First-principles data

## GaAu₂Ti₃ [P4/mmm]
r2SCAN results
remark: doubtful
intraband plasma energy for polarisation parallel to the c axis: 3.161 eV

## WAlInO₆ [P-31c], +1% biaxial strain in the (0001) plane
r2SCAN results
ε(0): 23.2

## Lu₂BaO₄ [Cmcm]
r2SCAN results
computed E_g^dir: 3.253 eV

## CsRbI₂S₆ [Pm]
r2SCAN results
computed band-gap energy: 1.12 eV